The point defect Er_As in monoclinic As2Te3 (4i site, CN = 6 (Te), mean d = 2.87 Å) was studied in DFT-HSE06 (remark: this charge state isn't settled), where its distance from the Er atom to its nearest neighbour, Te (charge 0) equals 2.99 Å and its displacement of the Er atom from the lattice site (charge 0) equals 0.15 Å.